DFT-PBEsol gives La5YIn2N2 (I4/mmm) a lowest optical phonon frequency at Γ (imaginary shown as negative) of 38.92 cm^-1.

DFT (LDA) predicts that CoTeI (Pmmn) (+2.4% uniaxial strain along [100]) has a lowest optical phonon frequency at Γ (imaginary shown as negative) of 56.03 cm^-1.

DFT-HSE06 gives WGe<sub>2</sub> (I4/mmm, #139) (under uniaxial strain of -0.75% in the [100] direction) a lowest optical phonon frequency at Γ (imaginary shown as negative) of 170.3 cm^-1.

DFT-PBEsol gives AgBO2 (I-42d) a lowest optical phonon frequency at Γ (imaginary shown as negative) of 106.3 cm^-1, an average lattice thermal conductivity at 300 K of 7.666 W/m-K, a lattice thermal conductivity perpendicular to the c axis at 300 K of 7.632 W/m-K, a c-axis lattice thermal conductivity at 300 K of 7.733 W/m-K, a lattice thermal conductivity (κ<sub>xx</sub> + κ<sub>yy</sub> + κ<sub>zz</sub>)/3 at 300 K with one isotope per element of 7.749 W/m-K and an average high-frequency dielectric constant of 4.832.

MACE-MPA-0 (machine-learned potential) predicts that RuCo<sub>3</sub>Sr<sub>8</sub> (Pm-3m, #221) has a lowest optical phonon frequency at Γ (imaginary shown as negative) of -29.29 cm^-1.

DFT-r2SCAN predicts that ZrHgCu<sub>2</sub>Se<sub>2</sub>Te<sub>2</sub> (Fmm2, #42) (+1% biaxial strain parallel to (100)) has a lowest optical phonon frequency at Γ (imaginary shown as negative) of 25.41 cm^-1.

optB88-vdW gives Li2HfCl6 (R-3) a lowest optical phonon frequency at Γ (imaginary shown as negative) of 87.22 cm^-1.

DFT-PBEsol gives Ag<sub>3</sub>Cd<sub>2</sub> (Immm, #71) a lowest optical phonon frequency at Γ (imaginary shown as negative) of 56.39 cm^-1.

DFT-r2SCAN predicts that InZn<sub>3</sub>LaSr (P3m1, #156) has a lowest optical phonon frequency at Γ (imaginary shown as negative) of 67.12 cm^-1.

DFT-PBEsol gives NH4I (Imm2) (on the lattice of NH4At) a lowest optical phonon frequency at Γ (imaginary shown as negative) of -84.10 cm^-1, an average high-frequency dielectric constant of 2.828 and a direction-averaged n(0) of 1.681. In experiments on unstrained NH4I (Fm-3m), the refractive index is 1.633 (long-wavelength limit, n infinity).

BLYP predicts that AuBa<sub>2</sub>O<sub>2</sub>Br (R-3m, #166) has a lowest optical phonon frequency at Γ (imaginary shown as negative) of 38.00 cm^-1, an average high-frequency dielectric constant of 3.563, a direction-averaged n(0) of 1.888 and an extraordinary minus ordinary refractive index of 0.043.

SevenNet-0 (machine-learned potential) predicts that NaRhF6 (R-3) ((0001) biaxial strain, ε = -1.6%) (remark: doubtful: it relaxed to a cell whose proportions differ from the given one's by over 8%) has a lowest optical phonon frequency at Γ (imaginary shown as negative) of 45.49 cm^-1.

DFT-HSE06 predicts that CaPdAl6 (P4/mmm) (-0.8% biaxial strain in the (001) plane) has a lowest optical phonon frequency at Γ (imaginary shown as negative) of 110.3 cm^-1.

DFT-HSE06 predicts that Sc<sub>6</sub>O (P-31m, #162) (under uniaxial strain of -3% in the [0001] direction) has a lowest optical phonon frequency at Γ (imaginary shown as negative) of 153.9 cm^-1.

DFT-r2SCAN gives NaO<sub>2</sub>Cl (C2/c, #15) (under uniaxial strain of -0.5% in the [001] direction) a lowest optical phonon frequency at Γ (imaginary shown as negative) of 78.79 cm^-1, an average high-frequency dielectric constant of 2.550 and a direction-averaged n(0) of 1.597.

DFT-r2SCAN gives HgNaRbF<sub>6</sub> (P312, #149) (constrained to the CsNaHgF<sub>6</sub> lattice) a lowest optical phonon frequency at Γ (imaginary shown as negative) of -123.6 cm^-1.

DFT-r2SCAN gives NbHf<sub>3</sub>CN<sub>3</sub> (Pm-3m, #221) a lowest optical phonon frequency at Γ (imaginary shown as negative) of 143.1 cm^-1.

DFT-r2SCAN gives KF<sub>2</sub> (I4/mmm, #139) a lowest optical phonon frequency at Γ (imaginary shown as negative) of -82.93 cm^-1.

PET-OMat-S (machine-learned potential) predicts that Au<sub>2</sub>Pt<sub>4</sub>MnMgN<sub>2</sub> (I4/mmm, #139) (remark: not the ground state) has a lowest optical phonon frequency at Γ (imaginary shown as negative) of 43.70 cm^-1.

DFT-r2SCAN predicts that LaInO3 (P63/mmc) has a lowest optical phonon frequency at Γ (imaginary shown as negative) of 70.87 cm^-1.

SevenNet-l3i5 (machine-learned potential) predicts that Au4Cr (I4/m) (remark: not the ground state) has a lowest optical phonon frequency at Γ (imaginary shown as negative) of 42.91 cm^-1.

SevenNet-0 (machine-learned potential) predicts that V<sub>2</sub>ZrC<sub>2</sub> (R-3m, #166) has a lowest optical phonon frequency at Γ (imaginary shown as negative) of 160.4 cm^-1.

DFT-PBEsol predicts that Ga<sub>5</sub>InP<sub>3</sub>Sb<sub>3</sub> (P3m1, #156) has a lowest optical phonon frequency at Γ (imaginary shown as negative) of 24.70 cm^-1.

DFT-r2SCAN gives NbBiO<sub>4</sub> (C2/c, #15) (-2% biaxial strain parallel to (001)) a lowest optical phonon frequency at Γ (imaginary shown as negative) of 79.43 cm^-1.

DFT-r2SCAN gives ordered In<sub>0.2</sub>Ga<sub>0.2</sub>Al<sub>0.6</sub>P (R3m, #160) a lowest optical phonon frequency at Γ (imaginary shown as negative) of 53.50 cm^-1, an average lattice thermal conductivity at 300 K of 35.58 W/m-K, a lattice thermal conductivity perpendicular to the c axis at 300 K of 45.76 W/m-K and a lattice thermal conductivity (κ<sub>xx</sub> + κ<sub>yy</sub> + κ<sub>zz</sub>)/3 at 300 K with one isotope per element of 36.05 W/m-K.

DFT-PBEsol predicts that FeMnNb<sub>4</sub>Ta<sub>4</sub> (Cmmm, #65) has a lowest optical phonon frequency at Γ (imaginary shown as negative) of 74.17 cm^-1.

DFT (LDA) gives bcc SF6 (Im-3m) (at 4 GPa) a lowest optical phonon frequency at Γ (imaginary shown as negative) of -87.65 cm^-1.

DFT-PBEsol predicts that HfGeSe4 (I41/a) (-1.2% uniaxial strain along [100]) has a lowest optical phonon frequency at Γ (imaginary shown as negative) of 49.93 cm^-1.

DFT-r2SCAN gives ZnSr<sub>2</sub>O<sub>3</sub> (Pnma, #62) a lowest optical phonon frequency at Γ (imaginary shown as negative) of 57.38 cm^-1.

PET-OMAD-S (machine-learned potential) gives ordered Na<sub>0.5</sub>Li<sub>0.5</sub>TaS<sub>2</sub> (P-3m1, #164) a lowest optical phonon frequency at Γ (imaginary shown as negative) of 43.07 cm^-1.

DFT-HSE06 predicts that Cd<sub>5</sub>OTe<sub>4</sub> (I-4m2, #119) has a lowest optical phonon frequency at Γ (imaginary shown as negative) of 23.89 cm^-1.

GFN1-xTB (tight binding) gives In2Ga2NAs3 (Cm) a lowest optical phonon frequency at Γ (imaginary shown as negative) of -25.58 cm^-1.